Simulation summary

sinoite (disilicon dinitride oxide), Si-site Al, N↑ − N↓ equivalent to 1 μB at q = 0 and 0 μB at q = -1; DFT-r2SCAN (remark: this method missed its lab check); transition level ε(-1/0) measured from the VBM: 0.35 eV; transition level ε(-1/0) measured down from the CBM: 5.28 eV
α-quartz SiO2 (P3221), Y on Si's site, net spin 1 μB at charge 0 and 0 μB at charge -1; DFT-HSE06 (remark: it has rearranged away from the named sites); transition level ε(-1/0) measured from the VBM: 1.57 eV; transition level ε(-1/0) measured down from the CBM: 6.25 eV
Mo-substitutional Cu in freestanding ML 2H-MoTe₂; r²SCAN+rVV10 (remark: such values missed their lab check); transition level ε(+1/+2) measured from the VBM: -0.48 eV; transition level ε(+1/+2) measured down from the CBM: 1.66 eV; vacuum-referenced (+2/+1) charge transition level: -5.56 eV; transition level ε(0/+1) measured from the VBM: 0.14 eV; transition level ε(0/+1) measured down from the CBM: 1.04 eV; vacuum-referenced (+1/0) charge transition level: -4.94 eV
ZrO2 (P42/nmc), Ru on Zr's site; r²SCAN with HSE06 band edges (remark: less sure for a partly filled d or f shell; the host's gap may be too narrow); transition level ε(-1/0) measured from the VBM: 3.24 eV; transition level ε(-1/0) measured down from the CBM: 2.46 eV; transition level ε(-4/-1) measured from the VBM: 4.21 eV; transition level ε(-4/-1) measured down from the CBM: 1.50 eV
beta-silicon nitride, P interstitial; G0W0@r²SCAN + r²SCAN relaxation energies (remark: a lower state may be missing; the host's gap may be too narrow; not converged with the cell's size; not checked against measurements); transition level ε(-1/0) measured from the VBM: 3.50 eV; transition level ε(-3/-1) measured from the VBM: 4.66 eV
Se-doped puckered SnSe monolayer, Se on the Sn sublattice, free-standing; r²SCAN+rVV10 + SOC (remark: a shallow level, mostly set by the cell's size; depends on the cell's size; the same atoms are lower as another defect; one charge is never the lowest in HSE06 (negative U); an unsure charge correction; such values missed their lab check); transition level ε(-2/-1) measured from the VBM: 0.53 eV; transition level ε(-2/-1) measured down from the CBM: 0.77 eV; vacuum-referenced (-1/-2) charge transition level: -4.12 eV
monoclinic hafnium dioxide (P2₁/c), pair made of O-site F and the N interstitial, lowest formation energy configuration for each q; DFT-r2SCAN (remark: the pair may not be bound; not checked against measurements); transition level ε(0/+2) measured from the VBM: 1.43 eV; pressure coefficient of ε(+2/0) − EV: 12 meV/GPa; pressure coefficient of the (+2/0) transition level relative to the conduction band, as depth below the CBM: -7 meV/GPa
CH_S in free-standing monolayer 1T-HfS₂; rev-vdW-DF2 (remark: a carrier spreads over the cell; one charge is never the lowest in HSE06 (negative U); such values missed their lab check); transition level ε(0/+1) measured from the VBM: 0.24 eV; transition level ε(0/+1) measured down from the CBM: 0.98 eV; vacuum-referenced (+1/0) charge transition level: -6.28 eV